Computed values

orthorhombic N1 Ti1 Zr1 (No. 31), (100) facet, film 6.4 angstroms in thickness; DFT (LDA); E_surf 2.71 J m-2
triclinic Sb4 Se1 Te5 (No. 1), neutral tellurium vacancy (site 5 of 5), 30 atoms/cell; DFT-PBE; calculated largest energy gap near the Fermi level 0.315 eV; calculated energy gap between occupied and unoccupied states 0.315 eV
monoclinic N2 O1 Si1 Ti1 (No. 9), (010) facet, film 11.6 angstroms in thickness; DFT-PBEsol; CBM depth below vacuum 3.37 eV
cubic Sn1 Ta3 (No. 223); DFT-PBEsol (remark: doubtful: the average over energy may be far from the value at the Fermi level itself, and can even change the other way); electronic DOS in a window of about ±0.4 eV centered on the Fermi energy 0.917 states/eV per atom
orthorhombic Hg2 S1 Se1 (No. 31); Stillinger-Weber (force field); volume per atom 26.6 Å3/atom
rock-salt RbH (Fm-3m), (001) surface, 11.9 Å film; HSE06@PBE; VBM depth below vacuum 4.20 eV
Ac, (110) film, about 10 Å thick, with La for the outermost Ac; DFT-PBEsol; electronic DOS in a window of about ±0.2 eV centered on the Fermi energy 1.919 states/eV per atom
Ca3Cu2O4Cl2 (I4/mmm), neutral O vacancy, 44-atom cell, from the pure elements; DFT (r2SCAN); ΔEf 2.96 eV